DFT results

GeSi$_{5}$C$_{6}$ (P3m1, #156), cell parameters taken from PbSi$_{5}$C$_{6}$ / PBE0 / calculated band-gap energy: 3.39 eV
Hf$_{3}$Se$_{5}$Te, sheet, uniaxial strain of +1.6% parallel to the shortest primitive vector, no Poisson relaxation / DFT (PBE) / calculated band-gap energy: 0.49 eV